First-principles data

* the insertion of Si(OH)2 into H3Si-OH: CCSD(T) at the basis limit complex binding energy 11.20 kJ mol⁻¹, energy barrier of the insertion reaction 34.70 kJ mol⁻¹, reaction energy ΔE -150.62 kJ mol⁻¹